Computed values

At the rev-vdW-DF2 with HSE06 band edges level, a Sb-on-Al substitution (SbAl) in In3AlAs4 in P-43m (an ordered alloy, with the pure elements as reservoirs) (remark: not checked against measurements) shows a formation energy for E_F in the middle of the band gap of 2.11 eV and a preferred defect charge q with the electron chemical potential at mid-gap of 2 e.
At the DFT-HSE06 level, a K-on-Cu substitution (KCu) in Cu2O in Pn-3m (with the pure elements as reservoirs) (remark: not checked against measurements) shows a formation energy for E_F in the middle of the band gap of -0.31 eV, a preferred defect charge q with the electron chemical potential at mid-gap of 0.00 e and a formation energy (charge 0, Fermi level at VBM) of -0.31 eV.
At the rev-vdW-DF2 with HSE06 band edges level, a Cu-on-Mg substitution (CuMg) in B1 MgO (with the pure elements as reservoirs) (remark: not checked against measurements) shows a formation energy for E_F in the middle of the band gap of 5.08 eV and a preferred defect charge q with the electron chemical potential at mid-gap of 0.00 e.
At the rev-vdW-DF2 with HSE06 band edges level, interstitial W in wurtzite AlN in P63mc (with the pure elements as reservoirs) (remark: a lower state may be missing; an unsure finite-size correction; not checked against measurements) shows a formation energy for E_F in the middle of the band gap of 10.68 eV and a preferred defect charge q with the electron chemical potential at mid-gap of 2 e.
At the DFT-HSE06 level, an Au-on-W substitution (AuW) in 2H-WSe2 in P63/mmc (with the pure elements as reservoirs) (remark: a hybrid suits this metal reservoir poorly; not checked against measurements) shows a formation energy for E_F in the middle of the band gap of 5.77 eV, a preferred defect charge q with the electron chemical potential at mid-gap of 0.00 e, a formation energy (charge +1, Fermi level at VBM) of 5.54 eV, a formation energy (charge 0, Fermi level at VBM) of 5.77 eV, a formation energy (charge -1, Fermi level at VBM) of 6.65 eV and a formation energy (charge -2, Fermi level at VBM) of 7.97 eV.
At the rev-vdW-DF2 with HSE06 band edges level, a Cr-on-Al substitution (CrAl) in InAl7N8 in Cm (an ordered alloy, on the 4b site with 4 N neighbours at a mean 1.89 Å, with the pure elements as reservoirs) (remark: not checked against measurements) shows a formation energy for E_F in the middle of the band gap of 2.84 eV and a preferred defect charge q with the electron chemical potential at mid-gap of 1 e.
At the DFT-HSE06 level, the Cl interstitial (Cl_i) in As2Se3 in C2/m (with the pure elements as reservoirs) (remark: a lower state may be missing; not converged with the cell's size; not checked against measurements) shows a formation energy for E_F in the middle of the band gap of 1.22 eV, a preferred defect charge q with the electron chemical potential at mid-gap of 1 e, a formation energy (charge +1, Fermi level at VBM) of 0.71 eV and a formation energy (charge -1, Fermi level at VBM) of 1.95 eV.
At the DFT-HSE06 level, the Cu interstitial (Cu_i) in InSb-I (with the pure elements as reservoirs) (remark: an unsure finite-size correction; a lower state may be missing; not checked against measurements) shows a formation energy for E_F in the middle of the band gap of 0.75 eV, a preferred defect charge q with the electron chemical potential at mid-gap of 1 e and a formation energy (charge +1, Fermi level at VBM) of 0.56 eV.
At the DFT-HSE06 level, the Au interstitial (Au_i) in h-BN in P63/mmc (with the pure elements as reservoirs) (remark: a lower state may be missing; not checked against measurements) shows a formation energy for E_F in the middle of the band gap of 4.91 eV, a preferred defect charge q with the electron chemical potential at mid-gap of 1 e, a formation energy (charge +1, Fermi level at VBM) of 2.16 eV, a formation energy (charge 0, Fermi level at VBM) of 5.55 eV and a formation energy (charge -1, Fermi level at VBM) of 9.20 eV.
At the r2SCAN with HSE06 band edges level, Sr on Ga's site in ZnInGaO4 in R3m (with the pure elements as reservoirs) (remark: not converged with the cell's size; not checked against measurements) shows a formation energy for E_F in the middle of the band gap of 1.25 eV and a preferred defect charge q with the electron chemical potential at mid-gap of -1 e.
At the rev-vdW-DF2 with HSE06 band edges level, a C-on-Ti substitution (CTi) in anatase TiO2 (with the pure elements as reservoirs) (remark: not checked against measurements) shows a formation energy for E_F in the middle of the band gap of 7.21 eV and a preferred defect charge q with the electron chemical potential at mid-gap of 0.00 e.
According to DFT-HSE06, the F interstitial (F_i) in normal spinel MgAl2O4 (with the pure elements as reservoirs) (remark: a lower state may be missing; not checked against measurements) has a formation energy for E_F in the middle of the band gap of 0.43 eV, a preferred defect charge q with the electron chemical potential at mid-gap of -1 e and a formation energy (charge -1, Fermi level at VBM) of 4.02 eV.
According to rev-vdW-DF2 with HSE06 band edges, an In-on-Hf substitution (InHf) in HfZrO4 in Cmmm (with the pure elements as reservoirs) (remark: not checked against measurements) has a formation energy for E_F in the middle of the band gap of 5.97 eV and a preferred defect charge q with the electron chemical potential at mid-gap of -1 e.
At the DFT-HSE06 level, a Be-on-Hf substitution (BeHf) in o-HfO2 in Pca21 (with the pure elements as reservoirs) (remark: a hybrid suits this metal reservoir poorly; not checked against measurements) shows a formation energy for E_F in the middle of the band gap of 5.33 eV, a preferred defect charge q with the electron chemical potential at mid-gap of -2 e, a formation energy (charge 0, Fermi level at VBM) of 8.21 eV and a formation energy (charge -2, Fermi level at VBM) of 11.41 eV.
At the r2SCAN with HSE06 band edges level, the B interstitial (B_i) in tetragonal GeO2 (with the pure elements as reservoirs) (remark: a lower state may be missing; an unsure finite-size correction; not checked against measurements) shows a formation energy for E_F in the middle of the band gap of -1.39 eV and a preferred defect charge q with the electron chemical potential at mid-gap of 3 e.
According to DFT-HSE06, a Ni-on-B substitution (NiB) in c-BP (with the pure elements as reservoirs) (remark: a hybrid suits this metal reservoir poorly; not checked against measurements) has a formation energy for E_F in the middle of the band gap of 2.89 eV, a preferred defect charge q with the electron chemical potential at mid-gap of 0.00 e, a formation energy (charge +1, Fermi level at VBM) of 2.56 eV, a formation energy (charge 0, Fermi level at VBM) of 2.89 eV, a formation energy (charge -1, Fermi level at VBM) of 4.01 eV and a formation energy (charge -2, Fermi level at VBM) of 5.85 eV.
According to r2SCAN with HSE06 band edges, a Hf-on-Sn substitution (HfSn) in rutile SnO2 (with the pure elements as reservoirs) (remark: not checked against measurements) has a formation energy for E_F in the middle of the band gap of -5.47 eV and a preferred defect charge q with the electron chemical potential at mid-gap of 0.00 e.
According to r2SCAN with HSE06 band edges, a P-on-C substitution (PC) in 4H-SiC (on the 2a site with 4 Si neighbours at a mean 1.89 Å, with the pure elements as reservoirs) (remark: not converged with the cell's size; not checked against measurements) has a formation energy for E_F in the middle of the band gap of 1.77 eV and a preferred defect charge q with the electron chemical potential at mid-gap of 1 e.
According to rev-vdW-DF2 with HSE06 band edges, a Cr-on-Al substitution (CrAl) in CuAu-ordered GaAlAs2 (an ordered alloy, with the pure elements as reservoirs) (remark: not checked against measurements) has a formation energy for E_F in the middle of the band gap of 2.19 eV and a preferred defect charge q with the electron chemical potential at mid-gap of 0.00 e.
At the rev-vdW-DF2 with HSE06 band edges level, a Co-on-Mo substitution (CoMo) in 3R-MoS2 (with the pure elements as reservoirs) (remark: not checked against measurements) shows a formation energy for E_F in the middle of the band gap of 4.07 eV and a preferred defect charge q with the electron chemical potential at mid-gap of 0.00 e.
At the r2SCAN with HSE06 band edges level, the Ni interstitial (Ni_i) in A-La2O3 (in the growth that favours it most, with chemical potentials relative to the elements of 0 eV for Ni) (remark: a lower state may be missing; not checked against measurements) shows a formation energy for E_F in the middle of the band gap of 2.84 eV.
According to r2SCAN with HSE06 band edges, the Al interstitial (Al_i) in alpha-quartz SiO2 in P3221 (with the pure elements as reservoirs) (remark: a lower state may be missing; not checked against measurements) has a formation energy for E_F in the middle of the band gap of 2.39 eV and a preferred defect charge q with the electron chemical potential at mid-gap of 1 e.
According to r2SCAN with HSE06 band edges, interstitial Pd in wurtzite ZnO in P63mc (with the pure elements as reservoirs) (remark: a lower state may be missing; not checked against measurements) has a formation energy for E_F in the middle of the band gap of 3.57 eV and a preferred defect charge q with the electron chemical potential at mid-gap of 1 e.
According to r2SCAN with HSE06 band edges, interstitial Ar in diamond-cubic Ge in Fd-3m (with the pure elements as reservoirs) (remark: an unsure finite-size correction; a lower state may be missing; not checked against measurements) has a formation energy for E_F in the middle of the band gap of 5.18 eV and a preferred defect charge q with the electron chemical potential at mid-gap of 0.00 e.
At the rev-vdW-DF2 with HSE06 band edges level, the K interstitial (K_i) in hafnon (HfSiO4) (with the pure elements as reservoirs) (remark: a lower state may be missing; not checked against measurements) shows a formation energy for E_F in the middle of the band gap of 5.09 eV and a preferred defect charge q with the electron chemical potential at mid-gap of 1 e.
According to rev-vdW-DF2 with HSE06 band edges, a Ca-on-Ge substitution (CaGe) in zinc blende GeSi (with the pure elements as reservoirs) (remark: not converged with the cell's size; not checked against measurements) has a formation energy for E_F in the middle of the band gap of 2.23 eV and a preferred defect charge q with the electron chemical potential at mid-gap of -1 e.
At the DFT-HSE06 level, an Y-on-Nb substitution (YNb) in ζ-Nb2O5 (with the pure elements as reservoirs) (remark: a hybrid suits this metal reservoir poorly; not checked against measurements) shows a formation energy for E_F in the middle of the band gap of 0.82 eV, a preferred defect charge q with the electron chemical potential at mid-gap of -2 e, a formation energy (charge 0, Fermi level at VBM) of 1.84 eV and a formation energy (charge -2, Fermi level at VBM) of 4.99 eV.
At the DFT-HSE06 level, a Si-on-Te substitution (SiTe) in rhombohedral Sb2Te3 (on the 3a site with 6 Sb neighbours at a mean 3.17 Å, with the pure elements as reservoirs) (remark: an unsure finite-size correction; not checked against measurements) shows a formation energy for E_F in the middle of the band gap of 1.26 eV, a preferred defect charge q with the electron chemical potential at mid-gap of -2 e and a formation energy (charge -2, Fermi level at VBM) of 1.70 eV.
At the rev-vdW-DF2 with HSE06 band edges level, a B-on-Ga substitution (BGa) in GaAl7N8 in Cm (an ordered alloy, with the pure elements as reservoirs) (remark: not checked against measurements) shows a formation energy for E_F in the middle of the band gap of 0.12 eV and a preferred defect charge q with the electron chemical potential at mid-gap of 0.00 e.
At the r2SCAN with HSE06 band edges level, a Sb-on-In substitution (SbIn) in bixbyite In2O3 in Ia-3 (on the 8a site with 6 O neighbours at a mean 2.18 Å, with the pure elements as reservoirs) (remark: not checked against measurements) shows a formation energy for E_F in the middle of the band gap of -1.33 eV and a preferred defect charge q with the electron chemical potential at mid-gap of 2 e.
At the rev-vdW-DF2 with HSE06 band edges level, a Hf-on-Ge substitution (HfGe) in GeSi3 in P-4m2 (an ordered alloy, with the pure elements as reservoirs) (remark: not checked against measurements) shows a formation energy for E_F in the middle of the band gap of 2.50 eV and a preferred defect charge q with the electron chemical potential at mid-gap of 0.00 e.
According to DFT-HSE06, the Ru interstitial (Ru_i) in rhombohedral AlF3 (with the pure elements as reservoirs) (remark: a lower state may be missing; a hybrid suits this metal reservoir poorly; not checked against measurements) has a formation energy for E_F in the middle of the band gap of 5.86 eV, a preferred defect charge q with the electron chemical potential at mid-gap of 1 e, a formation energy (charge +2, Fermi level at VBM) of -4.08 eV, a formation energy (charge +1, Fermi level at VBM) of 0.59 eV, a formation energy (charge 0, Fermi level at VBM) of 8.63 eV and a formation energy (charge -1, Fermi level at VBM) of 17.11 eV.